Calculated properties

crystal, symmetry, method, remark, highest-frequency Γ mode without LO–TO splitting [1/cm]
rhombohedral PbCdSe2, No. 166, PET-OMAD-S (machine-learned potential), without LO-TO splitting, 158
tetragonal HfZr4N5, No. 87, GGA-PBEsol, without LO-TO splitting, 514
rhombohedral TiCrC2, No. 166, GGA-PBEsol, without LO-TO splitting, 735
NbCoPb, F-43m, GGA-PBE, without LO-TO splitting, 232
Li2GaAlO4, C2/m, GGA-PBEsol, without LO-TO splitting, 632
rhombohedral ScTaPd2Sn2, No. 160, MACE-MPA-0 (machine-learned potential), without LO-TO splitting, 197
monoclinic BaSeS3, No. 11, PET-OMat-S (machine-learned potential), without LO-TO splitting, 381
tetragonal ScIn3Te4, No. 121, MACE-MPA-0 (machine-learned potential), without LO-TO splitting, 219